Calculated properties

Formula & System & Functional & Remark & Initial-state O 1s binding-energy shift (relative to its element's mean in the defect-free film) [eV] & Initial-state O 1s binding-energy shift (relative to the same atom without the defect) [eV] \\
\hline
amorphous InGaZnO4 (cooled at 270 K/ps) & O atom (bonded to 2 Ga and 1 Zn; 3.11 Å from the defect) at an O vacancy holding one H (charge +1; as H on metal; the missing O was bonded to 2 In and 2 Zn; nearest metals Zn at 1.8 Å, Zn at 1.8 Å, In at 2.6 Å, In at 2.7 Å and Ga at 2.8 Å) & r²SCAN & not checked against measurements; a learned potential made the glass; without the cell's charged background, about 0.2 eV higher per unit of positive charge; with the core hole its sign may differ & -0.12 & -0.05 \\